[r2SCAN meta-GGA] ordered Mg₁.₅Zn₀.₅SnO₃ [P4mm, no. 99], at a pressure of 3 GPa: hole mass (harmonic mean over directions) = 1.833 m_e
[PET-OMat-S (machine-learned potential)] Pt₅Ni₄Cu [P4/mmm, no. 123]: volume = 13.4 Å³ per atom